Computed values

1. LaVO3, thin film exposing the (100) face, approx. thickness 8 Å, Se instead of the outermost O: HSE06 largest spin moment on one atom 1.605 μB
2. Ba4Fe3PbO12 in Im-3m: HSE06 largest spin moment on one atom 3.688 μB
3. KMnSbCl6 in P312: PBEsol+U largest spin moment on one atom 4.487 μB
4. palmierite-type Sr3V2O8, substitutional aluminum on the vanadium site (Al_V), with 25% aluminum: r²SCAN+D3(BJ)-ATM (remark: doubtful: the cell's symmetry or starting geometry may have kept it from a lower structure) largest spin moment on one atom 0.458 μB
5. CaCoS2O8 in C2/m, monoclinic: PBEsol largest spin moment on one atom 2.543 μB
6. CuSiO3 in Pmma, orthorhombic: LDA+U (remark: not the ground state) largest spin moment on one atom 0.734 μB
7. CsInVCl6 in P312, (11-20) surface, 6.5 Å film: r²SCAN+rVV10 (remark: not the ground state) largest spin moment on one atom 2.483 μB
8. VO2 in I4/m, (100) surface, 5.0 Å film: HSE03 largest spin moment on one atom 1.267 μB
9. Sr2CoZnO2Se2 in Cm, monoclinic: r²SCAN+rVV10 largest spin moment on one atom 2.276 μB
10. orthorhombic GdInO3 (100), 8.8-Å-thick slab: HSE06 largest spin moment on one atom 6.926 μB
11. KFeMo2O8 in P-3m1, trigonal: PBEsol+U largest spin moment on one atom 4.410 μB
12. MgVO3 (010) in Cmcm, orthorhombic, 20.3-Å-thick slab: HSE06 largest spin moment on one atom 0.785 μB
13. Ba2TbSbO6 in Fm-3m, cubic: r²SCAN largest spin moment on one atom 5.863 μB
14. double perovskite Sr2CuOsO6 (100), 8.0-Å-thick slab: HISS largest spin moment on one atom 0.630 μB
15. Fe5Al2Si in Fmmm, orthorhombic, neutral silicon antisite on the iron site (Si_Fe) (14-fold site), supercell of 32 atoms: LDA largest spin moment on one atom 2.103 μB
16. VMn3Te8, nanosheet: GAM (remark: doubtful: the moment doesn't fit the electron count, so bands are partly filled on this k-mesh) largest spin moment on one atom 3.638 μB